Computed values

Sn at the Σ9 symmetric tilt grain boundary with [1-10] tilt axis and (114) habit plane in fcc Rh (substituting for Rh in the grain-boundary plane, one solute per 1.23 nm² of GB area) was studied in DFT-r2SCAN (remark: this method missed its lab check), where its energy of the segregated solute minus that of the solute on a substitutional site in bulk Rh equals -0.18 eV. Within DFT-r2SCAN, Pt segregant at the Al-terminated Rh(111)/α-Al2O3(0001) coincidence interface (substituting on the most compressed Rh site, one solute atom per 0.75 nm², matched at 3:1 surface cells, rotated by 30°, Al2O3 strained by -2.2% and -2.2%) (remark: not checked against measurements; an idealized interface, with no sites tried inside the Al2O3; the cell's two interfaces act on each other across the thin layer; the host has moments that may be an artifact) is found to have an energy of the segregated solute minus that of the solute on a substitutional site in bulk Rh of 0.02 eV.